First-principles data

PtPd2Nb2 (Cmcm) by MS-B86bl (remark: doubtful: it includes the strain energy of another functional's geometry) -> formation enthalpy -0.4 eV atom⁻¹
Sc2CuAg3Al6 (P-6m2) by DFT (PBEsol) -> formation enthalpy -0.3 eV atom⁻¹
SrAs2Se3S (P1) by TM -> formation enthalpy -0.7 eV atom⁻¹
Zr3Hf3P2As2 (Cm) by HSE06 hybrid DFT -> formation enthalpy -1.0 eV atom⁻¹